{"formula": "tetragonal TlNi2Se2", "sg": "No. 139", "xc": "DFT (r2SCAN)", "absorption cross section per particle volume (C_abs/V) for a small sphere immersed in water, 400 to 700 nm [μm²/μm³]": 17, "absorption cross section per particle volume (C_abs/V) for a small sphere immersed in water, 700 to 1350 nm [μm²/μm³]": 10}
{"formula": "orthorhombic Ca2Au3Bi", "sg": "No. 25", "xc": "DFT (r2SCAN)", "absorption cross section per particle volume (C_abs/V) for a small sphere immersed in water, 400 to 700 nm [μm²/μm³]": 20, "absorption cross section per particle volume (C_abs/V) for a small sphere immersed in water, 700 to 1350 nm [μm²/μm³]": 7.8}
{"formula": "Mg2Ru5GaP2", "sg": "P4/mbm", "xc": "DFT (r2SCAN)", "absorption cross section per particle volume (C_abs/V) for a small sphere immersed in water, 400 to 700 nm [μm²/μm³]": 15, "absorption cross section per particle volume (C_abs/V) for a small sphere immersed in water, 700 to 1350 nm [μm²/μm³]": 8.9}
{"formula": "orthorhombic Ba2SrGe2", "sg": "No. 71", "xc": "DFT (r2SCAN)", "absorption cross section per particle volume (C_abs/V) for a small sphere immersed in water, 400 to 700 nm [μm²/μm³]": 17, "absorption cross section per particle volume (C_abs/V) for a small sphere immersed in water, 700 to 1350 nm [μm²/μm³]": 3.3}
{"formula": "rhombohedral Ti2Cr3Co", "sg": "No. 166", "xc": "DFT (r2SCAN)", "absorption cross section per particle volume (C_abs/V) for a small sphere immersed in water, 400 to 700 nm [μm²/μm³]": 9.9, "absorption cross section per particle volume (C_abs/V) for a small sphere immersed in water, 700 to 1350 nm [μm²/μm³]": 3.3}
{"formula": "Ag2Ga5Al5", "sg": "C2/m", "xc": "DFT (r2SCAN)", "absorption cross section per particle volume (C_abs/V) for a small sphere immersed in water, 400 to 700 nm [μm²/μm³]": 3.8, "absorption cross section per particle volume (C_abs/V) for a small sphere immersed in water, 700 to 1350 nm [μm²/μm³]": 1.1}
{"formula": "orthorhombic Sr3Ga8Al3", "sg": "No. 71", "xc": "DFT (r2SCAN)", "absorption cross section per particle volume (C_abs/V) for a small sphere immersed in water, 400 to 700 nm [μm²/μm³]": 10, "absorption cross section per particle volume (C_abs/V) for a small sphere immersed in water, 700 to 1350 nm [μm²/μm³]": 4.4}
{"formula": "monoclinic Cu6Au2Ge", "sg": "No. 10", "xc": "DFT (r2SCAN)", "absorption cross section per particle volume (C_abs/V) for a small sphere immersed in water, 400 to 700 nm [μm²/μm³]": 19, "absorption cross section per particle volume (C_abs/V) for a small sphere immersed in water, 700 to 1350 nm [μm²/μm³]": 2.7}
{"formula": "YCoSiN", "sg": "P4/nmm", "xc": "DFT (r2SCAN)", "absorption cross section per particle volume (C_abs/V) for a small sphere immersed in water, 400 to 700 nm [μm²/μm³]": 13, "absorption cross section per particle volume (C_abs/V) for a small sphere immersed in water, 700 to 1350 nm [μm²/μm³]": 9.0}
{"formula": "orthorhombic Ag6AuSn", "sg": "No. 25", "xc": "DFT (r2SCAN)", "absorption cross section per particle volume (C_abs/V) for a small sphere immersed in water, 400 to 700 nm [μm²/μm³]": 22, "absorption cross section per particle volume (C_abs/V) for a small sphere immersed in water, 700 to 1350 nm [μm²/μm³]": 2.4}
{"formula": "trigonal Ti3CPN", "sg": "No. 164", "xc": "DFT (r2SCAN)", "absorption cross section per particle volume (C_abs/V) for a small sphere immersed in water, 400 to 700 nm [μm²/μm³]": 18, "absorption cross section per particle volume (C_abs/V) for a small sphere immersed in water, 700 to 1350 nm [μm²/μm³]": 4.4}
{"formula": "monoclinic Ba2ZnGe2", "sg": "No. 12", "xc": "DFT (r2SCAN)", "absorption cross section per particle volume (C_abs/V) for a small sphere immersed in water, 400 to 700 nm [μm²/μm³]": 11, "absorption cross section per particle volume (C_abs/V) for a small sphere immersed in water, 700 to 1350 nm [μm²/μm³]": 3.0}